Simulation summary

Pb2HfTiO6 (space group P4mm) by TPSS (remark: doubtful: it includes the strain energy of another functional's geometry) => energy relative to the P4/mmm structure -28.07 meV/atom
HfNF (space group F-43m) by DFT (LDA) (remark: doubtful) => hole mass (harmonic mean over directions) 1.276 m_e
hexagonal close-packed Ru, +3.38% shear, axes [0001] and [11̄00] by MACE-MPA-0 (machine-learned potential) => lowest optical phonon at the zone centre (negative if imaginary) 170.2 cm⁻¹
Sn₂TiSi₃O₁₂ (space group P2, No. 3) by PET-MAD-S 1.6 (machine-learned potential) => volume 15.2 Å³ per atom
1T-CrSe₂, (0001) in-plane biaxial strain of -1.5% by rev-vdW-DF2 => density of states within about 0.2 eV of the Fermi level 0.583 states/eV per atom, mean Fermi velocity 3.564 10⁵ m/s, spin polarisation near the Fermi level 73.31 %, largest spin moment on one atom 2.438 μB, energy relative to the unstrained cell 3.442 meV/atom, mean in-plane stress, positive in tension -1.732 GPa
Zn₃Cd₄S₇ (space group Imm2, No. 44) by DFT-PBE => calculated smallest direct gap 1.243 eV
tetragonal NbNaO₃ (space group P4/mbm, No. 127) by DFT-PBE => calculated band gap 1.67 eV [lab value: NbNaO3 (Pbcm): band gap = 3.26 eV]
Ag₂YTm (space group Fm3̄m, No. 225), (111) in-plane biaxial strain of +0.75% by MACE-MPA-0 (machine-learned potential) => energy relative to the unstrained cell 1.024 meV/atom, mean in-plane stress, positive in tension 0.914 GPa
SnMgGe₂O₄ (space group I4mm, No. 107) by DFT (r2SCAN) => hole mass (harmonic mean over directions) 0.874 m_e
ordered In₀.₇₅Al₀.₂₅N (space group Pm, No. 6) by DFT (r2SCAN) => hole mass (harmonic mean over directions) 0.276 m_e
V₂Rb₂CsF₉ (space group P6₃/mmc, No. 194) by PBE+U => net magnetic moment 0.29 μB per atom
ordered W₀.₂₅Mo₀.₇₅S₂ (space group Imm2, No. 44), uniaxially strained by +0.75% along [100] by PBE+D3(BJ) (remark: doubtful) => mean electron effective mass 0.59 electron masses
Ni (space group Fm3̄m, No. 225), spin polarisation off by DFT (LDA) (remark: doubtful: it includes the strain energy of another functional's geometry) => energy relative to the ferromagnetic start 44.60 meV per Ni atom
NbTiO₄ (space group Pmn2₁, No. 31), (100) in-plane biaxial strain of +2.4% by DFT-PBEsol => lattice constant a 2.898 Å, lattice constant b 9.696 Å, lattice constant c 4.850 Å, density 4.990 g/cm³, mean distance to the nearest neighbour 1.989 Å, shortest distance from O to its first shell of neighbours 1.920 Å
spinel CdY₂S₄, (001) in-plane biaxial strain of +1.5% by DFT (r2SCAN) => static dielectric constant 13.3
RbAuO2 (space group Cmcm), +2.4% biaxial strain in the (001) plane by HSE06@PBE => calculated band gap 3.38 eV
Al₅InSb₆ (space group P31m, No. 157) by HSE06@PBE => calculated smallest direct gap 1.328 eV
CoTi (space group Pm-3m), on the lattice of CoAl by WC (remark: doubtful) => net magnetic moment 0.00 μB per atom
InAlAsSb (space group Pmm2), +0.5% biaxial strain in the (001) plane by PET-MAD-S 1.6 (machine-learned potential) => lowest optical phonon at the zone centre (negative if imaginary) 58.97 cm⁻¹
ZrBa₂Si₂O₈ (space group P4bm, No. 100), biaxially strained by +3% in the (001) plane, cell otherwise fixed by DFT-PBE => mean electron effective mass 0.49 electron masses
EuB₂TiO₆ (space group R3̄, No. 148) by PBE+U => volume 11.6 Å³ per atom
h-TiBaO₃, under uniaxial strain of +2% in the [11̄00] direction, other dimensions fixed by HSE06+D3(BJ)-ATM => calculated smallest direct gap 3.204 eV [lab value: unstrained TiBaO3 (tetragonal, P4mm): smallest direct gap = 3.05 eV (single crystal, 298 K, from k^2 extrapolation, optical absorption edge)]
ordered Mg₀.₅Zn₀.₅O (space group Pmmn, No. 59), (010) in-plane biaxial strain of +2% by DFT-PBEsol => volume 9.8 Å³ per atom
ordered Hf₀.₅Zr₁.₅MoN₃ (space group P3̄m1, No. 164) by PET-MAD-S 1.6 (machine-learned potential) => elastic constant C44 168.3 GPa